{"compound": "4H-SiC", "system": "interstitial Li (Li_{i})", "method": "DFT-r2SCAN", "net atomic charge of Li from Bader analysis, defect charge state +1 [e]": 0.81}
{"compound": "α-SnO", "system": "interstitial Li (Li_{i})", "method": "r2SCAN+rVV10", "net atomic charge of Li from Bader analysis, defect charge state +1 [e]": 0.87}